Calculated properties

[transition-state theory on optB88-vdW//r2SCAN+rVV10] W(110) (clean surface), tetrakis(dimethylamido)hafnium adsorbed on a full inhibitor layer of butanoic acid (bound by nPrCOOH → C4H7O* + O* + ½ H2; 4.0 per nm²), less one molecule per cell,, surface cell area 1.48 nm² (remark: not checked against measurements; with estimated vibrations): Arrhenius activation energy of molecular desorption (250 °C) = 1.41 eV, log10 of the rate constant of molecular desorption in s⁻¹ (150 °C) = 2.3, log10 of the rate constant of molecular desorption in s⁻¹ (250 °C) = 5.5, log10 of the rate constant of molecular desorption in s⁻¹ (350 °C) = 7.7
[transition-state theory on rev-vdW-DF2//r2SCAN+rVV10] a-Si3N4 with 4.3 NH2/nm² and 4.3 NH/nm², tetrakis(dimethylamido)titanium adsorbed, surface cell area 1.16 nm² (remark: not checked against measurements; one patch of a glass that a learned potential made; the slab has a lower form): Arrhenius activation energy of molecular desorption (250 °C) = 0.72 eV, log10 of the rate constant of molecular desorption in s⁻¹ (150 °C) = 9.8, log10 of the rate constant of molecular desorption in s⁻¹ (250 °C) = 11.5, log10 of the rate constant of molecular desorption in s⁻¹ (350 °C) = 12.6